crystal	case	method	remark	electron affinity [eV]
TiSn4S5Se5	sheet	r2SCAN+D3(BJ)-ATM	doubtful	5.7